Calculated properties

crystal  case  theory  mean F–Hf distance (defect F to 2 Hf neighbours) [Å]
monoclinic HfO2  fluorine substituting for oxygen (FO), q = -1, 3-coordinate O site, point group C1  PBEsol at r²SCAN's lattice  2.168